r²SCAN+rVV10 run on tantalum oxytrifluoride (Imm2) finished: net magnetic moment μ = 0.00 μ_B/atom
DFT-PBEsol run on Na2Au2Sn (R-3m), wavelength: 633, thickness: 10 finished: a* minus b* in the CIE L*a*b* colour space = -14
r²SCAN+rVV10 run on TlNbS3 (Pnma) finished: calculated lowest direct bandgap = 0.51 eV
r²SCAN+rVV10 run on Al3BC (P63/mmc) finished: ρ = 2.86 g/cm3, cohesion energy = 5.24 eV/atom
DFT-PBEsol run on K3Sc2V3O12 (Ia-3d) finished: static dielectric constant κ = 15.1
r²SCAN, with a core hole run on Ac3RhIr2Sn3 (P-62m), element: Ir finished: mean Ir 4f7/2 core-level binding energy from core-hole calculations = 59.21 eV, ΔEB of Ir 4f7/2 (max − min over sites) = 0.00 eV
PBEsol, at 300 K with vibrations run on PrW4C4 (I4/m) finished: PBEsol volume at room temperature including vibrational effects = 12.85 A^3/atom
DFT-r2SCAN run on Na4GeO4 (I-4) finished: net magnetic moment μ = 0.00 μ_B/atom
DFT-r2SCAN run on K4MgZnO4 (I222) finished: calculated lowest direct bandgap = 3.17 eV
DFT-r2SCAN run on ThPO (P-3m1) finished: ΔEf = -2.39 eV/atom
an independent-particle absorption spectrum (r²SCAN+rVV10, shifted to HSE06's gap) run on Ca2AgPCl2 (P6_3/mmc) finished: birefringence Δn at 589 nm = 0.518, real refractive index (589 nm) = 2.58, calculated blueshift of the optical absorption onset from the electronic band gap = 0.00 eV
r²SCAN+rVV10 run on cesium tetraiodogallate (I-42m) finished: ΔEf = -1.01 eV/atom